Calculated properties

[PBEsol ΔSCF on HSE06 geometries] HfO2/GaN(0001), Hf atom (bonded to 7 O at 1.96 to 2.69 Å; 2.3 Å from the defect's centre; 2.0 Å into the amorphous HfO2 from the interface at the Ga face (0001) of GaN) at an O vacancy (charge +2; 2.5 Å into the amorphous HfO2 from the interface at the Ga face (0001) of GaN) in a stack (remark: atoms' shifts narrowly missed their lab check; one small model of the interface; the frozen core made Hf's shifts 21% too large in test molecules): core-level Hf 4f binding-energy shift (relative to the mean line inside the amorphous HfO2 without the defect) = 0.67 eV, initial-state part of the Hf 4f shift (relative to the mean line inside the amorphous HfO2 without the defect) = 0.70 eV, final-state (screening) part of the Hf 4f shift (relative to the mean line inside the amorphous HfO2 without the defect) = -0.03 eV
[HSE06 ΔSCF] (100)-oriented orthorhombic Hf0.5Zr0.5O2 on amorphous SiO2, Hf atom (bonded to 2 F at 1.92 to 2.14 Å and 4 O at 1.95 to 2.25 Å; bonded to the added F; 0.9 Å into the orthorhombic Hf0.5Zr0.5O2 from the interface) at an O vacancy with added 2 F (charge 0; at the interface) in a stack (remark: atoms' shifts narrowly missed their lab check; one small model of the interface; the alloy is an ordered stand-in; the frozen core made Hf's shifts 21% too large in test molecules): core-level Hf 4f binding-energy shift (relative to the mean line inside the orthorhombic Hf0.5Zr0.5O2 without the defect) = -0.15 eV